When a (112̄0)-oriented surface of SbPbAsO₆ [P312] (7.8 Å thick film) is calculated with MACE-MPA-0 (machine-learned potential), the surface energy is 0.75 J/m².
We ran HSE06@PBE on CsBSe₃ [P2₁/c] and found that its computed band gap is 2.59 eV.